DFT results

Q: What does DFT-LDA give for NaInCl4 (space group I-4)?
A: The heat of formation is -1.44 eV atom⁻¹.

Q: What does MACE-MPA-0 (machine-learned potential) give for the Zn-Au-Cu compound Zn5AuCu2 (space group I4/mmm) (remark: without LO-TO splitting)?
A: The maximum zone-center phonon frequency (no LO-TO splitting) is 197 cm-1.

Q: What does GGA-PBEsol give for the strontium vanadium oxide SrV2O6 (space group C2/m) (lattice parameters set to CaV2O6 values)?
A: The avg. NN distance r_NN is 1.787 angstrom and the mean Sr-site bond distance (CN = 6) is 2.445 angstrom.

Task: estimate the r²SCAN result for SrGa2SiN4 (space group I-42m).
Answer: lowest optical-branch frequency at the BZ center (negative for an imaginary mode) 183.3 cm-1, mean κ_lat (T = 300 K) 16.15 W/m-K, in-plane (⊥ c) lattice thermal conductivity at room temperature 18.38 W/m-K, κ_L,c(300 K) 11.71 W/m-K and average κ_L at room temperature (isotopically pure) 16.36 W/m-K

Task: estimate the PBEsol+DMFT result for the Rh-Pt compound Rh3Pt (space group Pm-3m).
Answer: maximum long-time d-shell magnetic moment in the paramagnetic phase 0.155 μB, largest instantaneous d-electron local moment 1.318 μB and quasiparticle mass enhancement 1/Z 1.205

Q: What does HSE give for Fe2AsPTe2 (space group P-1)?
A: The cell volume per atom is 16.9 Å³/atom.

Q: What does r²SCAN give for tetragonal GeO2 (uniaxial [001] strain of +1.6%)?
A: The cell length a is 4.391 angstrom, the unit cell dimension c is 2.924 angstrom, the calculated density is 6.163 g/cm^3, the avg. NN distance r_NN is 1.896 angstrom, the min. Ge–1NN distance is 1.896 angstrom and the longest Ge–neighbour distance in the first coordination sphere is 1.898 angstrom.
Experimentally, unstrained GeO2 (rutile structure, P42/mnm) has a density of 6.279 g/cm³ (298 K). Experimentally, unstrained GeO2 (rutile, P42/mnm) has a = 4.39, c = 2.86 Å.

Task: estimate the GGA-PBEsol result for the Zr-Cd-Cu compound ZrCdCu (space group P-6m2).
Answer: intrinsic resistivity at 300 K 41.0 uOhm cm